{"formula": "InRbTe2", "sg": "I4/mcm, no. 140", "xc": "AFQMC on cohesion (with the RPA's size correction)", "cohesive energy from auxiliary-field quantum Monte Carlo [eV atom⁻¹]": 2.90, "proportion of the cohesion energy arising from correlation effects [%]": 43.5}
{"formula": "potassium tetrachloroplumbate(II)", "sg": "Pbam, no. 55", "xc": "HSE", "theoretical energy gap [eV]": 4.30}
{"formula": "LaPt2GaSi", "sg": "P4/nmm", "case": "(111) surface", "xc": "r²SCAN", "surface energy per unit area [J m⁻²]": 1.25}
{"formula": "LaBO3", "sg": "Pnma", "xc": "r²SCAN", "formation energy per atom [eV atom⁻¹]": -3.34}
{"formula": "Sr2P2S6", "sg": "P21/c, no. 14", "xc": "derived from diffusion Monte Carlo on cohesion (with LDA's fixed nodes) and from the RPA on formation and cohesion (on r2SCAN's orbitals)", "cohesive energy missed by the RPA [eV atom⁻¹]": 0.16}
{"formula": "Ni13Mg2Ca3", "sg": "R-3m, no. 166", "xc": "r²SCAN", "bulk elastic modulus [GPa]": 120}
{"formula": "calcium nitride bromide", "sg": "R-3m, no. 166", "xc": "r2SCAN+rVV10", "theoretical density [g/cm^3]": 3.60, "signed distance to the hull of all other phases (positive above) [meV/atom]": -135, "cohesive energy of the solid [eV atom⁻¹]": 4.36}
{"formula": "Tl4SI2", "sg": "Pbam", "case": "(110) surface", "xc": "r2SCAN+rVV10", "surface energy per unit area [J m⁻²]": 0.23}
{"formula": "sodium monouranate", "sg": "Pccn, no. 56", "measured": "Na2UO4 (orthorhombic, Fmmm): density = 5.51 g/cm³", "xc": "r²SCAN", "theoretical density [g/cm^3]": 5.55, "signed distance to the hull of all other phases (positive above) [meV/atom]": 37, "cohesive energy of the solid [eV atom⁻¹]": 5.49}
{"formula": "Mg4Te3S", "sg": "Pmm2", "xc": "HSE", "theoretical minimum vertical gap between the valence and conduction bands [eV]": 2.72, "theoretical E_gap with SO coupling [eV]": 2.54}
{"formula": "Cu2BaTe2", "sg": "Pnma, no. 62", "xc": "HSE06+D3", "magnetic moment [μB/atom]": 0.00}
{"formula": "RbTe4", "sg": "Pbcm, no. 57", "xc": "diffusion Monte Carlo on cohesion (with LDA's fixed nodes)", "E_coh (DMC) [eV atom⁻¹]": 2.403}